First-principles data

With PET-OMat-S (machine-learned potential), we obtain for Y2NiPdSi (Imm2) (remark: without LO-TO splitting) a maximum zone-center phonon frequency (no LO-TO splitting) of 324 1/cm. With AM05, we obtain for Ba4TiRu3O12 (R-3m) a theoretical electronic band gap of 0.00 eV. Calculations on Cs2CuAuCl2Br4 (I4/mmm) (-3% uniaxial strain along [100]) with DFT-PBEsol yield a V/N of 29.9 Å³/atom. Calculations on InGaZnO4 (R3m) (+3% shear strain between [11-20] and [1-100]) with DFT-PBEsol yield a m_e* of 0.19 m_e. Experimentally, unstrained InGaZnO4 (amorphous) has an electron mass of 0.34 m_e. With DFT-PBEsol, we obtain for Sc4GeSe3 (Cmmm) a V/N of 19.9 Å³/atom. Calculations on a nanosheet of AlSe with rev-vdW-DF2 (remark: without LO-TO splitting) yield a maximum zone-center phonon frequency (no LO-TO splitting) of 454 1/cm. With MACE-MPA-0 (machine-learned potential), we obtain for BaSP2O8 (C2/m) a lowest zone-centre optic mode frequency (negative when imaginary) of -389.9 1/cm. Calculations on W5S8 (C2/m) with DFT-PBEsol yield a V/N of 16.7 Å³/atom. With SCAN+rVV10, we obtain for In2B3N5 (I-4m2) a m_e* of 0.22 m_e. With DFT-r2SCAN, we obtain for Pt5Ag (P4/mmm) (+1.6% biaxial strain in the (100) plane) a DOS within ~0.2 eV of E_F of 1.340 states/eV per atom, an E_strain of 8.054 meV per atom and a ⟨σ_∥⟩ (tension positive) of 5.154 GPa. Calculations on HfSiO4 (I41/amd) (-1.5% uniaxial strain along [110]) with DFT-PBEsol yield a direction-averaged hole mass m_h (harmonic mean) of 2.268 m_e, an E_strain of 1.295 meV per atom and a uniaxial normal stress (compression negative) of -2.473 GPa. Calculations on C2H6N10S2 (P-1) with r2SCAN+D3(BJ) yield a direction-averaged hole mass m_h (harmonic mean) of 1.490 m_e.